DFT results

As measured, Ag2F (P-3m1) has a formation enthalpy of -50.3 kcal/mol. When Ag2F in P-4m2 is calculated with HSE06 hybrid DFT, the ΔH_f is -0.7 eV/atom.
We ran r2SCAN+D4 on Hf2SiS6 in P-31m and found that its ΔH_f is -1.3 eV/atom.
When SrZrF6 in Fm-3m is calculated with DFT (PBE), the ΔH_f is -3.9 eV/atom.
We ran r2SCAN meta-GGA on SrSb in R-3m and found that its ΔH_f is -1.1 eV/atom.
When RbTlCa2F6 in Fm-3m is calculated with r2SCAN0, the ΔH_f is -3.5 eV/atom.
We ran r2SCAN meta-GGA on MoRe3P2 in Pmn2_1 and found that its ΔH_f is -0.3 eV/atom.
We ran r2SCAN meta-GGA on YFe2S2 in P-3m1 and found that its ΔH_f is -0.9 eV/atom.
We ran r2SCAN meta-GGA on CrSe in P4_2/mmc and found that its ΔH_f is -0.6 eV/atom.
We ran r2SCAN meta-GGA on Ti3VCo2B4 in Cmmm and found that its ΔH_f is -0.8 eV/atom.
When K3LuI6 in C2 is calculated with r2SCAN+rVV10, the ΔH_f is -1.6 eV/atom.
As measured, PtO2 (phase not stated) has a formation enthalpy of -134 kJ/mol (298 K). When alpha-PtO2 in P-3m1 is calculated with r2SCAN+rVV10, the ΔH_f is -0.6 eV/atom.
In experiments on KBO2 (R-3c), the formation enthalpy is -994.96 kJ/mol (298 K). When KBO2 in Cmc2_1 is calculated with HSE06 hybrid DFT, the ΔH_f is -2.3 eV/atom.
We ran r2SCAN+rVV10 on TiRuAs in P-62m and found that its ΔH_f is -0.8 eV/atom.
When BaHg2Sn2 in P4/nmm is calculated with r2SCAN meta-GGA, the ΔH_f is -0.4 eV/atom.
When Cs4AuTlSn3 in Cc is calculated with r2SCAN meta-GGA, the ΔH_f is -0.4 eV/atom.
When tetragonal RbCaF3 is calculated with r2SCAN0, the ΔH_f is -3.8 eV/atom.
When LaBiO2Cl2 in Imma is calculated with r2SCANh, the ΔH_f is -2.5 eV/atom.
When SrCo2O4 in Ama2 is calculated with r2SCAN+U, the ΔH_f is -1.7 eV/atom.
When RbNb3O2N4 in Immm is calculated with r2SCAN meta-GGA, the ΔH_f is -1.6 eV/atom.
We ran r2SCAN meta-GGA on TiAu2Zn in Fm-3m and found that its ΔH_f is -0.4 eV/atom.
When cubic CsGeBr3 is calculated with r2SCAN+rVV10, the ΔH_f is -1.2 eV/atom.
We ran r2SCAN meta-GGA on MoOsIr in Ama2 and found that its ΔH_f is -0.2 eV/atom.
We ran r2SCAN meta-GGA on Na2Ti3Cl8 in R-3m and found that its ΔH_f is -1.9 eV/atom.
When NaCl-type GeAs is calculated with r2SCAN+D4, the ΔH_f is 0.1 eV/atom.